DFT results

Li (Im-3m, cubic)
functional: HSE06
electronic density of states near the Fermi level (within about 0.4 eV): 0.408 states/eV per atom